Computed values

Compound; System; Functional; Remark; Highest occupied level of the slab (before the step, relative to vacuum) [eV]; Lowest unoccupied level of the slab (before the step, relative to vacuum) [eV]; Highest occupied level of the slab (after the step, with any gaseous product gone, relative to vacuum) [eV]
α-quartz SiO2(0001) with 9.7 F per nm²; "etch step (*O)SiF3 + H(g) → *O• + SiHF3(g) (H• breaking the last Si-O back bond, from the Si side; once the site has reacted with 1 HF), 1.44 nm² cell"; r²SCAN+rVV10; one edge is a state of the slab's back; -9.24; -2.67; -8.94